- Na3AuO2 in P4_2/mnm, Cd dopant on an Au site, 1 out of 8: hybrid DFT (HSE06) lattice constant a 9.757 Å, lattice constant c 4.577 Å, mean distance from the doped site to its 2 nearest neighbours 2.081 Å, change in volume per atom 1.067 %